Q: What does PBE give for Hf1 N3 Ta4 in R-3m?
A: The density is 14.95 g/cm³, the signed distance to the hull of all other phases (positive above) is 95 meV atom⁻¹, the E_coh per atom is 7.85 eV atom⁻¹ and the density of states at the Fermi level is 0.50 per eV per atom.

Q: What does r2SCAN+rVV10 give for monoclinic lithium metaborate?
A: The formation enthalpy is -2.57 eV atom⁻¹.
When it is measured, the formation enthalpy is -1032.2 kJ/mol, or -2.6745 eV/atom (298.15 K).

Q: What does r2SCAN+rVV10, at 0 K, by one route give for ScO(OH) in R3m?
A: The spontaneous polarisation is 45.2 μC cm⁻².

Task: estimate the r2SCAN result for Ag2 Cl4 Na1 Tl1 in Pmmm.
Answer: computed band gap 1.61 eV

Q: What does r2SCAN+rVV10 give for Ca1 In2 Te1 in P4/mmm?
A: The fraction of incident solar radiation absorbed by a flat surface is 34 %, the plasmonic figure of merit −ε′/ε″ at 633 nm is 0.33, the reflectance R at λ = 633 nm is 64 %, the light transmittance τv of a layer of thickness 10 nm under daylight illumination is 35 % and the polarised reflectance contrast ΔR at 633 nm is 26 points.

Task: estimate the HSE06 result for Li7Zn6BeN7 in R3.
Answer: cell volume per atom 9.2 Å³ per atom

Task: estimate the r2SCAN result for pyrochlore Mn2In2O7.
Answer: magnetization M 0.55 μ_B/atom

Q: What does r2SCAN+rVV10 give for ScInS2Cl2 in Pmm2?
A: The magnetization M is 0.00 μ_B/atom.

Q: What does rev-vdW-DF2 give for scheelite-type lead(II) molybdate?
A: The formation enthalpy is -1.95 eV atom⁻¹.
When it is measured, the formation enthalpy is -1051.9 kJ/mol, or -1.817 eV/atom (wulfenite, 298.15 K).

Task: estimate the vdW-DF-cx result for Cl3 In2 Tl1 in Cmcm.
Answer: density 5.24 g/cm³

Q: What does the Bethe-Salpeter equation (on r2SCAN's bands) give for rock-salt rubidium hydride in Fm-3m?
A: The BSE binding energy of the lowest singlet exciton is 0.837 eV, the E(first bright exciton) − E(S1) is 0.000 meV, the energy of the first non-dark singlet exciton relative to the lowest singlet is 0.000 meV, the total oscillator strength per unit volume of the lowest-energy bright exciton is 6.73 per nm³ and the oscillator strength of the first bright exciton along its strongest polarization direction is 6.7 per nm³.

Task: estimate the r2SCAN+rVV10 result for Ag1 Cs1 Te1 in P63/mmc.
Answer: formation enthalpy -0.77 eV atom⁻¹

Task: estimate the r2SCAN+rVV10 result for Cu1 Rb2 Sb1 in Cmcm.
Answer: magnetization M 0.00 μ_B/atom

Q: What does HSE06 give for magnesium zirconium trioxide in R3c?
A: The computed band gap is 6.46 eV.

Q: What does anisotropic Eliashberg theory in PBEsol give for HfTaTc in I4mm?
A: The superconducting critical temperature Tc (anisotropic Migdal–Eliashberg) is 0.0 K.

Q: What does r2SCAN+rVV10 give for CdInCl3 in R3m?
A: The cell volume per atom is 27.7 Å³ per atom.